DFT results

| compound | space group | system | method | remark | substitutional energy [eV] |
|---|---|---|---|---|---|
| Pt9CuSn2 | P4/mmm | Zn substituting for Pt (site 4 of 4), 1 in 18 | rev-vdW-DF2 | doubtful: it includes the strain energy of another functional's geometry | -0.88 |
| Hg$_{3}$CdSeTe$_{3}$ | Amm2, orthorhombic | Cu substitutional on Hg (next to 1 Se and 3 Te), 1 in 12 | r2SCAN meta-GGA | - | 0.46 |
| Ta$_{10}$Ga$_{6}$C (tantalum gallium carbide) | P$\bar{3}$1m, trigonal | Pb substitutional on Ga, 1 in 12 | DFT-LDA | doubtful: it includes the strain energy of another functional's geometry | 2.33 |
| Y$_{3}$Sc$_{3}$In$_{2}$N$_{8}$ (yttrium scandium indium nitride) | P2/m, monoclinic | S substitutional on N (next to 1 In, 2 Sc and 3 Y), 1 in 16 | PET-OMat-S (machine-learned potential) | - | 0.59 |
| Nb$_{3}$GaC$_{2}$ (niobium gallium carbide) | P6$_{3}$/mmc, hexagonal | Pb substitutional on Ga, 1 in 8 | r2SCAN meta-GGA | - | 1.32 |
| V$_{3}$Mo$_{3}$Si$_{2}$ (vanadium molybdenum silicide) | R32, rhombohedral | Al substitutional on Si, 1 in 8 | r2SCAN+D3(BJ) | - | 1.05 |
| AlB2-type scandium diboride | - | vanadium substitutional on Sc, 1 in 8 | HSE06 hybrid DFT | - | 0.22 |
| Y-Ir-Ni-Ga compound Y$_{2}$Ir$_{4}$NiGa$_{3}$ | C222, orthorhombic | Al substitutional on Ga (4-fold site), 1 in 9 | PET-MAD-S 1.6 (machine-learned potential) | - | -0.45 |
| In$_{2}$Ga$_{2}$AlAs$_{5}$ (indium gallium aluminum arsenide) | I$\bar{4}$m2, tetragonal | Mg substitutional on In, 1 in 6 | r2SCAN meta-GGA | - | 0.18 |
| Ir-Rh-Al compound Ir$_{3}$RhAl$_{4}$ | I4/mmm, tetragonal | Zn substitutional on Al, 1 in 16 | AM05 | doubtful: it includes the strain energy of another functional's geometry | 0.93 |
| Y6Pt13Ga4 | Im-3m | Zn substituting for Pt (next to 6 Y), 1 in 26 | r2SCAN+rVV10 | doubtful: it includes the strain energy of another functional's geometry | 2.55 |
| Pd2F5 | P-1 | O substituting for F (site 2 of 3), 1 in 20 | SevenNet-l3i5 (machine-learned potential) | - | 1.88 |
| Sr-Al compound Sr$_{5}$Al$_{6}$ | P$\bar{6}$m2, hexagonal | Hf substitutional on Sr (14-fold site), 1 in 20 | OFR2 | doubtful: it includes the strain energy of another functional's geometry | 0.82 |
| AlSBr | C2/m, monoclinic | Ge substitutional on Al, 1 in 12 | SCAN+rVV10 | doubtful: it includes the strain energy of another functional's geometry | 3.29 |
| Ti$_{2}$Nb$_{3}$Ge$_{3}$ (titanium niobium germanide) | P6$_{3}$/mcm, hexagonal | Mo substitutional on Ti, 1 in 8 | HSE06 hybrid DFT | doubtful: the cells may differ in a second way, such as a distortion that only some of them made, so their differences needn't come from the stated change | 0.53 |
| Cd$_{4}$Mg$_{3}$Se$_{2}$Te$_{5}$ | P1, triclinic | Ga substitutional on Cd (site 1 of 4), 1 in 8 | PET-OMat-S+D3(BJ) (machine-learned potential) | - | 0.63 |
| digallium pentatelluride | I4/m, tetragonal | Ir substitutional on Ga, 1 in 8 | PET-OMat-S (machine-learned potential) | - | 1.83 |
| Ga$_{6}$N$_{3}$As$_{2}$Sb | Cm, monoclinic | Sn substitutional on Ga (site 4 of 6), 1 in 18 | DFT (PBEsol) | - | 0.30 |
| AlIn$_{5}$As$_{3}$Sb$_{3}$ | Pm, monoclinic | Cd substitutional on In (site 4 of 5), 1 in 10 | r2SCAN+rVV10 | - | 0.75 |
| BaSrAgSb | F-43m | Bi substituting for Sb, 1 in 8 | DFT (PBEsol) | - | 0.24 |
| Ti$_{3}$Pt$_{2}$NiGe$_{3}$ (titanium platinum nickel germanide) | Imm2, orthorhombic | In substitutional on Ge (next to 2 Ni, 2 Pt and 6 Ti), 1 in 12 | MACE-MPA-0 (machine-learned potential) | - | 0.93 |
| La$_{4}$Zn$_{3}$Si$_{5}$ (lanthanum zinc silicide) | P$\bar{6}$m2, hexagonal | In substitutional on Zn (site 2 of 2), 1 in 9 | HSE06 hybrid DFT | doubtful | 0.27 |
| Mn-Ir compound Mn$_{3}$Ir$_{5}$ | Cmmm, orthorhombic | Cu substitutional on Mn (next to 10 Ir and 2 Mn), 1 in 12 | SevenNet-l3i5 (machine-learned potential) | - | 0.81 |
| cinnabar (mercury sulfide) | P3$_{2}$21, trigonal | Pd substitutional on Hg, 1 in 12 | rVV10 | - | 0.58 |